When the asymmetric 69° grain boundary (-3 -7 5)/(3 -1 11) in L10 TiAl is calculated with LAK + Landauer transport (remark: the same calculation in r2SCAN missed its lab check on pure metals' clean boundaries; without spin, though a magnetic state lies lower), the specific resistance is 1.88 fΩ m², the mean electron reflection probability (incident from the (-3 -7 5) grain) is 62.2 %, the mean electron reflection probability (incident from the (3 -1 11) grain) is 57.9 % and the Landauer conductance per area is 0.3195 ×10¹⁵ S/m².

We ran PBEsol + Landauer transport on the (11-25) twin boundary in WC-type WC (remark: the same calculation in r2SCAN missed its lab check on pure metals' clean boundaries) and found that its specific resistance is 6.32 fΩ m², its mean electron reflection probability is 63.3 % and its Landauer conductance per area is 0.1002 ×10¹⁵ S/m².

We ran PBEsol + spin-orbit coupling + Landauer transport on the fcc Ir(111)/hcp Ru(0001)/fcc Ir(111) junction with 7 atomic layers of Ru (listed from the bottom up, strained by up to 0.4%, close-packed rows parallel, the two leads twinned) (remark: the same calculation in r2SCAN missed its lab check on sharp joins of pure metals; an idealized interface) and found that its specific resistance is 0.494 fΩ m², its mean electron reflection probability is 47.4 % and its Landauer conductance per area is 0.9590 ×10¹⁵ S/m².

When the asymmetric 33.6° grain boundary (-2 -13 5)/(-3 -3 2) (Σ33) in L12 Zr3Al is calculated with LAK + Landauer transport (remark: the same calculation in r2SCAN missed its lab check on pure metals' clean boundaries; a lower structure may exist; may depend on the cell's size), the specific resistance is 3.08 fΩ m², the mean electron reflection probability (incident from the (-2 -13 5) grain) is 62.0 %, the mean electron reflection probability (incident from the (-3 -3 2) grain) is 60.8 % and the Landauer conductance per area is 0.1994 ×10¹⁵ S/m².

We ran PBEsol + Landauer transport on the Si-terminated fluorite CoSi2(111) / 7 atomic planes of N-terminated rock-salt TaN(111) / Si-terminated fluorite CoSi2(111) junction (stack listed bottom to top, 9:13:9 surface unit cells, maximum strain 0.4%, twist between close-packed rows of successive crystals 14° then 14°, leads aligned) (remark: the same calculation in r2SCAN missed its lab check on sharp joins of pure metals; an idealized interface; a form of nearly equal energy has another resistance; a layer is distorted or partly rebuilt; this functional has a lower form; tunneling, so only an order of magnitude) and found that its specific resistance is 141 fΩ m², its mean electron reflection probability is 99.2 % and its Landauer conductance per area is 0.007027 ×10¹⁵ S/m².